First-principles data

According to PET-MAD-S 1.6 (machine-learned potential), Ti₃Ru₂Cu [P4/mmm] has a lowest optical phonon frequency at Γ (imaginary shown as negative) of 95.58 1/cm.